Within DFT-PBEsol, TaNb3O8 (space group Pmmm) is found to have a formation energy per atom of -2.63 eV per atom.
Within DFT-PBEsol, GeN<sub>8</sub>Si<sub>2</sub>Sn<sub>3</sub> (space group Pm) (remark: doubtful) is found to have a formation energy per atom of -0.23 eV per atom.
Within PBE+D3(BJ), GeO<sub>4</sub>Si (space group C222<sub>1</sub>) (remark: doubtful: it includes the strain energy of another functional's geometry) is found to have a formation energy per atom of -2.20 eV per atom.
Cd<sub>4</sub>HgMgS<sub>6</sub> (space group Cm) was studied in SevenNet-0 (machine-learned potential), where its formation energy per atom equals -0.68 eV per atom.
Within MACE-MPA-0+D3(BJ) (machine-learned potential), Sn4S5Se3 (space group Pm) is found to have a formation energy per atom of -0.49 eV per atom.
Within MACE-MPA-0 (machine-learned potential), Sc3In2GaN6 (space group C2/m) is found to have a formation energy per atom of -0.84 eV per atom.
Co<sub>2</sub>NiSi<sub>6</sub> (space group I4/mmm) was studied in DFT-PBE, where its formation energy per atom equals -0.46 eV per atom.
TiSnSi2O8 (space group P3m1) was studied in optB88-vdW (remark: doubtful: it includes the strain energy of another functional's geometry), where its formation energy per atom equals -2.42 eV per atom.
A sheet of 1T-TiSSe (space group P3m1) (1 layer) was studied in DFT (LDA), where its formation energy per atom equals -1.26 eV per atom.
Within DFT-PBE, In<sub>2</sub>N<sub>5</sub>Sc<sub>3</sub> (space group Immm) (remark: doubtful: it includes the strain energy of another functional's geometry) is found to have a formation energy per atom of -1.01 eV per atom.
Ni3Ga2Sn2 (space group C2/m) was studied in PET-OMat-S (machine-learned potential), where its formation energy per atom equals -0.26 eV per atom.
Ge<sub>4</sub>SSnTe<sub>4</sub> (space group R3m) was studied in rVV10, where its formation energy per atom equals -0.21 eV per atom.
Within DFT-PBE, AlInN<sub>3</sub>Sc (space group P3m1) (remark: doubtful: it includes the strain energy of another functional's geometry) is found to have a formation energy per atom of -1.00 eV per atom.
Within PBE+D3(BJ), a sheet of Ta2PdS6 (space group C2/m) (1 layer) is found to have a formation energy per atom of -0.85 eV per atom.
CdCu<sub>2</sub>O<sub>4</sub>Sn (space group C2/m) was studied in DFT-PBEsol, where its formation energy per atom equals -1.05 eV per atom.
Within DFT (LDA), Pt2GeSi (space group Pmma) (remark: doubtful: it includes the strain energy of another functional's geometry) is found to have a formation energy per atom of -0.53 eV per atom.
PtPdSi2 (space group Pmn21) was studied in r2SCAN+rVV10 (remark: doubtful: it includes the strain energy of another functional's geometry), where its formation energy per atom equals -0.62 eV per atom.
Within MACE-MPA-0 (machine-learned potential), Au<sub>4</sub>K<sub>2</sub>LiNaS<sub>4</sub> (space group Imm2) (remark: doubtful: it relaxed to a cell whose proportions differ from the given one's by over 8%) is found to have a formation energy per atom of -0.67 eV per atom.
O<sub>4</sub>SnTi (space group Cmmm) was studied in DFT (LDA), where its formation energy per atom equals -2.61 eV per atom.
Within r2SCAN+D4, Cd<sub>3</sub>MgO<sub>4</sub> (space group Pm-3m) (remark: doubtful: it includes the strain energy of another functional's geometry) is found to have a formation energy per atom of -1.65 eV per atom.
β-silver telluride (space group P2<sub>1</sub>/c) was studied in optB88-vdW (remark: doubtful: it includes the strain energy of another functional's geometry), where its formation energy per atom equals 0.01 eV per atom. Experiment gives it a formation enthalpy of -36 kJ/mol, or -0.124 eV/atom (monoclinic, 298 K).
A freestanding sheet of S<sub>3</sub>SeSnZr was studied in PET-MAD-S 1.6 (machine-learned potential), where its formation energy per atom equals -1.07 eV per atom.
Within DFT-PBEsol, YAlO<sub>3</sub> (yttrium orthoaluminate) (space group R32) is found to have a formation energy per atom of -3.22 eV per atom. As measured, YAlO3 (perovskite, Pnma) has a formation enthalpy of -1813.4 kJ/mol (298 K).
Within DFT (r2SCAN), Ag<sub>2</sub>Au (space group C2/c) is found to have a formation energy per atom of -0.07 eV per atom.